Computed values

With r2SCAN, we obtain for a Zn_{Ag} center in monoclinic Ag2CdSiSe2Te2 (C2, No. 5) (Zn doping level: 12.5%) a unit-cell parameter a of 13.44 Å, a unit cell dimension b of 6.157 Å, a c of 6.116 Å, a ⟨d_NN⟩ (dopant site, 4-fold coordination) of 2.585 Å and a relative change in mean atomic volume of 0.049 %. With r2SCAN+D4, we obtain for monoclinic GaCl (gallium monochloride) (C2/m, No. 12) an average volume per atom of 27.0 Å³ per atom. Calculations on Ra substituting for La (6-fold site) in La3AgO6 (P2/m) (1 in 12) with r2SCAN yield a total magnetization of the cell of 0.960 μB and a largest atomic spin magnetic moment of 0.119 μB. Calculations on a Li_{i}[0] center in trigonal Ca3STe2 (P-3m1, No. 164) (24-site supercell, all Δμ = 0 relative to the elemental phases) with HSE06 (remark: doubtful: it includes the strain energy of another functional's geometry) yield a formation energy E_f of 0.96 eV. Calculations on the (10-11) surface of BaBi2O6 (P-31m) (7.4 Å film) with HSE06 yield an ionisation energy of 7.61 eV. Calculations on tetragonal ThFe2Si2 (I4/mmm, No. 139) with PBEsol yield a DOS near E_F (about ±0.2 eV) of 0.637 states/eV per atom. With r2SCAN+rVV10, we obtain for a C_{O} center in corundum-type vanadium sesquioxide (1 out of 24) a DOS near E_F (about ±0.4 eV) of 0.450 states/eV per atom, a spin polarisation in the vicinity of the Fermi level of 97.45 %, a total magnetization of the cell of 30 μB and a largest atomic spin magnetic moment of 1.658 μB. Calculations on monoclinic CaPdGe(010) (P21/c, No. 14) (slab thickness = 8.6 Å) with r2SCAN yield a surface energy γ of 1.13 J/m^2. Calculations on As substituting for Sb in LaYSbBi (R3m) (1 in 7) with HSE06 yield a substitution energy E_sub of -0.48 eV. With TM, we obtain for tetragonal Ta4Pt(100) (I4/m, No. 87) (slab thickness = 10.6 Å) a DOS near E_F (about ±0.2 eV) of 0.784 states/eV per atom. Calculations on a thin film exposing the (100) face of Cd2HgTe3 (thickness ≈ 14 Å, indexed as {11-20} in the underlying hexagonal cell) with PBEsol+D3 yield an EA of 3.98 eV. With vdW-DF, we obtain for orthorhombic Li2RuSnO6 (Pnn2, No. 34) (remark: doubtful: the smearing may have much effect on the result) a largest atomic spin magnetic moment of 1.102 μB.